At the HSE06 hybrid DFT level, ZrNb2Al (P4/mmm, tetragonal) (remark: doubtful) shows an average Fermi velocity of 4.160 10⁵ m/s.
According to DFT-LDA, HfTaAl2 (P4/mmm, tetragonal) (remark: doubtful) has an average Fermi velocity of 5.165 10⁵ m/s.
According to HSE06 hybrid DFT, TiS (P63/mmc) (-1.6% biaxial strain in the (10-10) plane) has an average Fermi velocity of 3.490 10⁵ m/s, an E(ε) − E(0) of 5.436 meV per atom and an average in-plane stress (tensile positive) of -4.429 GPa.
At the DFT (PBEsol) level, MgLaAuGa (F-43m, cubic) shows an average Fermi velocity of 6.609 10⁵ m/s, a shear modulus (VRH average) of 20.43 GPa, an isotropic Young's modulus in the Voigt–Reuss–Hill (VRH) scheme of 55.93 GPa, a C11 of 96.18 GPa, a C12 of 58.82 GPa and a C44 of 21.68 GPa.
At the MS-B86bl level, CaSn2Sb (P4/mmm, tetragonal) ((001) in-plane biaxial strain of -4.5%, no out-of-plane cell relaxation) (remark: doubtful) shows an average Fermi velocity of 8.068 10⁵ m/s and an E(ε) − E(0) of 44.65 meV per atom.
At the SCAN level, CaMgAg (I4mm, tetragonal) shows an average Fermi velocity of 6.006 10⁵ m/s.
At the DFT (PBEsol) level, MgScPtRh (F-43m) shows an average Fermi velocity of 4.144 10⁵ m/s, a shear modulus (VRH average) of 40.07 GPa, an isotropic Young's modulus in the Voigt–Reuss–Hill (VRH) scheme of 110.1 GPa, a C11 of 164.9 GPa, a C12 of 135.0 GPa and a C44 of 75.53 GPa.
At the r2SCAN meta-GGA level, InAuAs2 (P2/m, monoclinic) (remark: doubtful) shows an average Fermi velocity of 6.629 10⁵ m/s.